1. Ba2UCmO6 [Fm-3m]: r2SCAN+U Ba 5p orbital occupancy per atom 5.9, barium 5p band centre (filled states only, valence band top at zero) -13.08 eV, U 6d orbital occupancy per atom 1.7, uranium 6d band centre (filled states only, valence band top at zero) -4.16 eV, U 5f orbital occupancy per atom 2.6, uranium 5f band centre (filled states only, valence band top at zero) -1.64 eV
2. trigonal ZnTcF<sub>6</sub> [No. 163]: r²SCAN effective mass of electrons in the (001) plane 11 mₑ, electron effective mass along c 26 mₑ
3. hexagonal ZrAgSn [No. 186]: r²SCAN absorption cross section per unit volume of a small sphere in water from 400 to 700 nm 13 μm²/μm³, absorption cross section per unit volume of a small sphere in water from 700 to 1350 nm 4.9 μm²/μm³
4. monoclinic BaPb<sub>2</sub>F<sub>6</sub> [No. 12]: r2SCAN shifted to the HSE06 gap + SOC static refractive index n(0) 1.63, high-frequency dielectric constant ε<sub>∞</sub> 2.65, RI at 589 nm 1.66, birefringence Δn at long wavelengths 0.027, Δn(589 nm) 0.029, constringence 31